## V2MnO5 in Cmcm, orthorhombic
DFT-HSE06 results
theoretical electronic band gap: 2.3 eV